DFT results

At the PBEsol on r2SCAN geometries level, the antiphase domain boundary on (110) in cubic AlSb (aluminum antimonide) in F-43m (εxx = εyy = +2%, with x and y in the plane) (remark: not checked against measurements) shows a planar fault energy of 365 mJ/m².
At the LDA on r2SCAN geometries level, the Holt-type inversion domain boundary on (10-10) in hexagonal InN (indium nitride) in P63mc (after a lateral shift from the ideal structure) (remark: not checked against measurements) shows a planar fault energy of 1998 mJ/m².
According to DFT-r2SCAN, the antiphase boundary on (110) in GaP in F-43m (after sliding sideways from the ideal structure, under 3% compressive strain along the plane's normal, counting the work against that constant stress) (remark: not checked against measurements) has a planar fault energy of 590 mJ/m².
According to PBEsol on r2SCAN geometries, the (111) intrinsic stacking fault in cubic GaAs (gallium arsenide) in F-43m has a planar fault energy of 48.9 mJ/m².